ωB97M-V with measured sublimation enthalpies and rev-vdW-DF2's formation energy of the solid run on reaction NiCp2(g) + SiH3CH3(g) → NiSi(s) + 2 CpH(g) + 1/2 C2H4(g) + H2(g) (remark: this method missed its lab check) finished: enthalpy of reaction at 298 K = -1.04 eV
a mean-field microkinetic model on rev-vdW-DF2 (worse than guessing on published processes) run on thermal ALD of Mo on Mo(110) from MoO2Br2, then N2H4, doses: 10 Pa for 2 s then 100 Pa for 10 s, with 5 s purges (remark: this model missed its lab check; saturation is unsure, as dense layers rebuild the surface; no growth of Mo, with solid MoN favoured; that may be false, as this functional puts deposition too far uphill) finished: net Mo GPC at 200 °C = 0.00 atoms/nm², net Mo GPC at 300 °C = 0.00 atoms/nm², net Mo GPC at 400 °C = 0.00 atoms/nm²
optB88-vdW//rev-vdW-DF2 run on reaction Ir(hfac)(CO)2* → Ir(CF3C(O)CC(CF3)O)(CO)2* + H* on Ir(111), hfac: hexafluoroacetylacetonate (remark: this method puts whole depositions too far uphill) finished: ΔE_rxn (species adsorbed separately) = 0.01 eV
PBEsol ΔSCF on r2SCAN+rVV10 geometries run on pristine RuAl (110) facet, C atom (bonded to H and 2 C, and to Ru of the surface) of intact adsorbed NiCp2, coverage 1.00 per nm² (remark: its lab check passed, but had no case like this; partly dissociated, with a bond stretched by over 18%) finished: binding energy E_b of the carbon 1s level with respect to the Fermi energy after calibration to one experimental line = 284.08 eV
RPBE//rev-vdW-DF2 run on decomposition of surface-bound BH3 to surface-bound BH2 and H on Rh(111) with 4.0 coadsorbed Cl atoms per nm², 1.01 nm² cell (remark: any barrier to entering the layer is left out) finished: transition-state level on the energy profile, with the gas-phase reactant as zero = -1.55 eV
r²SCAN run on a-In–Ga–Zn–O with cation ratio In:Ga:Zn = 2:2:1, Ga atom (bonded to 4 O at 1.81 to 1.89 Å) (the lower in coupling of 2 such), defect-free, quenched sample 6 (remark: such values missed their lab check; a learned potential made the glass) finished: ⁷¹Ga QCC (C_Q) = 16.0 MHz, quadrupole asymmetry parameter η = 0.86
RPBE//r2SCAN+rVV10 run on AlN(0001) with 75% of the top-layer Al atoms terminated by NH2 and 25% by NH3, etch step *Al + *NH2 + HF(g) + NH3(g) → *Al-F + NH3(g) + NH3(g) (HF turning NH2 into NH3, with NH3 as the proton's relay), 1.00 nm² cell (remark: not checked against measurements; the polar slab has an unscreened field) finished: energy change on co-adsorbing the two unreacted molecules (negative means bound) = -0.55 eV, ΔE (separated reactants → separated products) = -1.95 eV, E(adsorbed products) − E(separated reactants) = 1.38 eV
HISS run on B on Si's site with added H near the interface of HfO2/SiO2 on Si0.75Ge0.25(001) strained to Si, 3.1 Å into the Si0.75Ge0.25 from interface 1, the upper (001) face of Si0.75Ge0.25 against SiO2 (remark: one site in one model; not checked against measurements) finished: binding energy with respect to atomic H (positive = exothermic binding), q = -1 → -1 = 1.24 eV, binding energy of H in the p-type limit (E_F at the Si0.75Ge0.25 VBM, free-atom reference, positive if bound) = 2.46 eV, BE w.r.t. free H atom (positive = bound, midgap E_F in Si0.75Ge0.25) = 1.87 eV, hydrogen binding energy referenced to the isolated atom in the n-type limit (Fermi energy at the CBM of Si0.75Ge0.25, positive if favorable) = 1.28 eV